DFT results

K3SiBr7 [#127]; SevenNet-l3i5 (machine-learned potential); atomic volume: 34.9 Å³/atom
NpS [Fm-3m]; DFT-PBEsol; Fermi-surface average of vF: 1.145 10⁵ m/s; spin polarization around the Fermi energy: 78.48 %; G_Hill: 55.62 GPa; Young's modulus E in the Hill approximation: 143.4 GPa; C11: 321.6 GPa; C12: 9.67 GPa
TiCoGeSi [#31]; DFT-PBEsol; formation energy from the elements: -0.48 eV atom⁻¹
CaLa2Ag6 [#191], under uniaxial strain of -0.8% in the [11-20] direction; DFT-PBEsol; atomic volume: 23.1 Å³/atom
KLiVF6 [#149]; DFT-r2SCAN (remark: doubtful); electron band mass: 8.18 mₑ
TiNi2Si6 [#71], (010) in-plane biaxial strain of +2%, no out-of-plane cell relaxation; DFT-PBEsol; N(E) within ~0.2 eV of EF: 0.476 states/eV per atom; E_strain: 9.249 meV/atom; mean in-plane normal stress in the tension-positive convention: 5.169 GPa
SnS2 (tin(IV) sulfide), two-dimensional crystal; DFT (LDA); electron band mass: 0.37 mₑ
Rb2NaCrI6 [P-3m1]; DFT-PBEsol; formation energy from the elements: -1.17 eV atom⁻¹
Pt5Al [#65]; PET-OMat-S (machine-learned potential); atomic volume: 15.2 Å³/atom
TiCo2NiSi5 [#156]; GFN1-xTB (tight binding) (remark: without LO-TO splitting); highest optical phonon frequency at Γ: 373 cm-1
Ti2NiCd5 [I4/mmm]; DFT-HSE06; atomic volume: 18.1 Å³/atom
Pd2S3 [#166]; rev-vdW-DF2; formation energy from the elements: -0.31 eV atom⁻¹
Sc8HfP6 [#148], pressure: 1.5 GPa; DFT (LDA); atomic volume: 18.7 Å³/atom
cubic PbVO3 [Pm-3m]; SCAN (remark: doubtful); maximum atom-resolved spin moment: 1.059 μB
beta-SrGeP2O8, -2.4% equibiaxial strain in (001); DFT-r2SCAN; a: 7.664 Å; b-axis lattice constant: 4.966 Å; c: 7.458 Å; ρ: 4.113 g cm⁻³; average nearest-neighbour interatomic distance: 1.636 Å; shortest bond length from P to its first coordination sphere: 1.505 Å
Fe3CoPd2Ni6 [P4mm], +1% biaxial strain in the (110) plane; HSEsol; N(E) within ~0.4 eV of EF: 0.278 states/eV per atom; spin polarization around the Fermi energy: -23.79 %; maximum atom-resolved spin moment: 3.572 μB